Computed values

formula & case & method & remark & minimum energy thermochemically required for the reaction at 0 K [eV] \\
\hline
gas-phase dissociative ionization e⁻ + V(NMe2)2 → V(NMe2) + NMe2⁺ (rearranged) + 2 e⁻ & - & B2GP-PLYP-D3(BJ)//ωB97X-D3(BJ) & not checked against measurements & 9.01 \\
the gas-phase dissociative electron attachment e⁻ + NbCl5(PMe3) → NbCl5⁻ + PMe3 & - & r²SCAN-D4//ωB97X-D3(BJ) & not checked against measurements & -1.69 \\
reaction MoCl$_{5}$(py)(g) + e⁻ → MoCl$_{4}$(py)(g) + Cl⁻(g) & py: pyridine & B2GP-PLYP-D3(BJ)//ωB97X-D3(BJ) & not checked against measurements & -1.48 \\
gas-phase dissociative ionization e⁻ + YCl2(OSiMe3) → YCl(OSiMe3) + Cl⁺ + 2 e⁻ & - & CCSD(T)//ωB97X-D3(BJ) & not checked against measurements & 18.20 \\
the gas-phase dissociative electron attachment e⁻ + Ta(vinyl)Cl4 → Ta(vinyl)Cl3 + Cl⁻ & - & CCSD(T)//ωB97X-D3(BJ) & not checked against measurements & 0.24 \\
gas-phase dissociative ionization e⁻ + NbF4(OtBu) → NbF3(OtBu)⁺ + F + 2 e⁻ & - & PBE0-D3(BJ)//ωB97X-D3(BJ) & not checked against measurements & 11.99 \\
the gas-phase dissociative ionization e⁻ + AsMe2(NEtMe) → AsMe2⁺ + NEtMe + 2 e⁻ & - & ωB97M-V//ωB97X-D3(BJ) & not checked against measurements & 10.14 \\
gas-phase dissociative electron attachment e⁻ + Mn(OH)(acac) → Mn(acac)⁻ + OH & acac: acetylacetonato & PBE0-D3(BJ)//ωB97X-D3(BJ) & not checked against measurements & 3.91 \\